HISS predicts that a Zrᵢ center in monoclinic zirconium dioxide (spin magnetic moments of 1 and 0 μB in charge states +1 and 0, respectively) (remark: this method missed its lab check) has a (+/0) donor level above the valence band of 5.39 eV and a (+/0) donor level below the conduction band of 0.75 eV.

DD-r2SCAN gives the N_Ge-Al_Ge complex in Ge (germanium) (spin magnetic moments of 1 and 0 μB in charge states -1 and -2, respectively) (remark: one charge is never the lowest (negative U)) a (−/2−) double acceptor level above the valence band of 0.50 eV and a (−/2−) double acceptor level below the conduction band of 0.21 eV.

DD-RSH-CAM gives a Si_S center in 1T-hafnium disulfide (remark: not converged with the cell's size; a lower state may be missing) a (3+/2+) triple donor level above the valence band of 1.57 eV and a (3+/2+) triple donor level below the conduction band of 0.49 eV.

G0W0@r2SCAN + r2SCAN relaxation energies predicts that a Znᵢ center in cubic diamond (carbon) (remark: a lower state may be missing; an unsure finite-size correction; the host's gap may be too narrow; not converged with the cell's size; not checked against measurements) has a (2+/0) transition level above the valence band of 1.56 eV.

r2SCAN+rVV10 gives Si on S's site in free-standing monolayer 1T-ZrS2 (remark: a shallow level, mostly set by the cell's size; depends on the cell's size; such values missed their lab check) a (2+/+) double donor level above the valence band of 1.04 eV, a (2+/+) double donor level below the conduction band of 0.50 eV and a (+2/+1) charge transition level relative to the vacuum level of -5.76 eV.

DD-RSH-CAM gives a Sb_Ga center in cubic ordered Ga₀.₈₇₅Al₀.₁₂₅As (space group F-43m, No. 216) (ordered alloy, Wyckoff position 4a, coordinated by 4 As at an average distance of 2.46 Å) (remark: spin-orbit coupling matters here, and is left out) a (2+/+) double donor level above the valence band of 0.89 eV, a (2+/+) double donor level below the conduction band of 0.82 eV, a (+/0) donor level above the valence band of 1.22 eV and a (+/0) donor level below the conduction band of 0.49 eV.

HSE06 hybrid DFT predicts that the N_O-N_O complex in tetragonal HfSiO₄ (hafnium silicate) (space group I4₁/amd, No. 141) (most stable geometry for each charge state) (remark: the pair may not be bound; its two charges lie on unlike sites or axes; not checked against measurements) has a (0/2−) transition level above the valence band of 3.45 eV, a pressure derivative of the (0/-2) level position above the valence-band maximum of 17 meV/GPa and a ∂(E_CBM − ε(0/-2))/∂P of 8 meV/GPa.

G0W0@r2SCAN + r2SCAN relaxation energies gives an Er_Be center in wurtzite beryllium oxide (space group P6₃mc, No. 186) (remark: a charge may not be stable; the host's gap may be too narrow; not converged with the cell's size; not checked against measurements; 4f levels left out) a (−/2−) double acceptor level above the valence band of 9.59 eV.

HSE06 hybrid DFT predicts that Pt on C's site in Si2CN4 (space group Aea2) (remark: spin-orbit coupling matters here, and is left out; less sure for a partly filled d or f shell; the carriers may be the host's own; a charge may not be stable; the host's gap may be too narrow) has a (2−/3−) triple acceptor level above the valence band of 4.72 eV, a (2−/3−) triple acceptor level below the conduction band of 1.06 eV, a (3−/4−) transition level above the valence band of 5.41 eV and a (3−/4−) transition level below the conduction band of 0.37 eV.

r2SCAN meta-GGA predicts that a Pb_Zn center in ZnSe (zinc selenide) (most stable geometry for each charge state) (remark: not checked against measurements) has a (+/0) donor level above the valence band of 0.56 eV, a pressure derivative of the (+1/0) level position above the valence-band maximum of 9 meV/GPa and a ∂(E_CBM − ε(+1/0))/∂P of 57 meV/GPa.

r2SCAN meta-GGA predicts that the Zr_Al-Si_Al complex in alpha-aluminum oxide (space group R-3c, No. 167) (most stable geometry for each charge state) (remark: not checked against measurements) has a (0/2−) transition level above the valence band of 6.58 eV, a pressure derivative of the (0/-2) level position above the valence-band maximum of 30 meV/GPa and a ∂(E_CBM − ε(0/-2))/∂P of 19 meV/GPa.

DD-PBE0 on r2SCAN geometries predicts that an additional iridium atom in the amorphous WO₃ matrix (lowest-energy site per supercell, averaged over supercells) (remark: not checked against measurements; a learned potential made the glass; charge or spin leaves the guest in some cells) has a (3+/2+) triple donor level above the valence band of 3.36 eV.

r2SCAN+rVV10 predicts that an adatom of Zr on free-standing monolayer ZrNCl (β) (remark: depends on the cell's size; a carrier spreads over the cell; the same atoms are lower as another defect; such values missed their lab check) has a (2+/+) double donor level above the valence band of 1.29 eV, a (2+/+) double donor level below the conduction band of 0.90 eV and a (+2/+1) charge transition level relative to the vacuum level of -5.66 eV.

HSE06 + a hydrogenic model with r2SCAN's band mass gives an Asᵢ center in tetragonal Zn₂SnO₄ (zinc orthostannate) (space group P4₁22, No. 91) (remark: a lower state may be missing; the host's gap may be too narrow; this method missed its lab check) a (+/0) donor level above the valence band of 3.28 eV and a (+/0) donor level below the conduction band of 0.03 eV.

r2SCAN with HSE06 band edges predicts that interstitial Co in B-Nb2O5 (space group C2/c) (remark: a lower state may be missing; less sure for a partly filled d or f shell; an unsure finite-size correction; the host's gap is unsure) has a (5+/4+) transition level above the valence band of 0.62 eV and a (5+/4+) transition level below the conduction band of 3.44 eV.

DD-r2SCAN predicts that a P_Si center in orthorhombic Si₂N₂O (disilicon dinitride oxide) (space group Cmc2₁, No. 36) (spin magnetic moments of 0 and 1 μB in charge states +1 and 0, respectively) (remark: one charge is never the lowest (negative U)) has a (+/0) donor level above the valence band of 6.30 eV and a (+/0) donor level below the conduction band of 1.74 eV.